Simulation summary

Sn3WP6O24 [R3] | r²SCAN shifted to the HSE06 gap | long-wavelength index of refraction: 1.70 | high-frequency dielectric constant: 2.91 | index of refraction at 589 nm: 1.74 | zero-frequency electronic birefringence Δn(0): 0.003 | 589 nm birefringence: 0.004 | reciprocal dispersive power: 27
Zn2NiCo [P4/mmm] | r2SCAN meta-GGA | 450 nm reflectance: 51 % | 550 nm reflectance: 58 % | 633 nm reflectance: 64 % | 650 nm reflectance: 65 %
NaCeP2O7 [Pnma] | r²SCAN+U | heat of formation: -2.97 eV/atom
Zr3Ge [I-4] | r2SCAN meta-GGA | heat of formation: -0.58 eV/atom
sibirskite (CaBO3H) | HSE06 hybrid DFT | theoretical band gap Eg: 6.85 eV
ZnMn4Hf5 [P4/mmm] | r2SCAN meta-GGA | heat of formation: -0.06 eV/atom
ordered Ba0.8Sr0.2Au [P4/mmm] | r2SCAN meta-GGA | lightness in the CIE L*a*b* color space: 68 | CIELAB a*: -4 | CIELAB b*: 22 | C* (CIELAB color): 22
CuNi6Zr2 [C2/m] | r2SCAN meta-GGA | 450 nm reflectance: 55 % | 550 nm reflectance: 57 % | 633 nm reflectance: 63 % | 650 nm reflectance: 64 %